Na6Si3OS8 [P21/c] / rVV10 / calculated band gap: 3.18 eV; vs lab value: Na6Si3OS8 (monoclinic): band gap = 3.57 eV
Ag2PdO2 [Immm, #71], on the r2SCAN structure / CAM-B3LYP / calculated band gap: 4.14 eV
AgCd2GaS4 [Pmn2_1, #31] / r²SCANh / calculated band gap: 2.24 eV; vs lab value: optical gap = 2.15 eV (orthorhombic, 300 K)
chalcopyrite zinc germanium arsenide [I-42d, #122], on the r2SCAN structure / G0W0 from r²SCAN / calculated band gap: 1.02 eV; vs lab value: band gap = 1.15 eV (chalcopyrite, at Γ)